## KMgSbBr₆ in P312
HSE results
formation energy: -1.32 eV per atom